Computed values

At the GGA-PBEsol level, BePb3S4 (space group I-42m) shows an E_form of -0.40 eV/atom.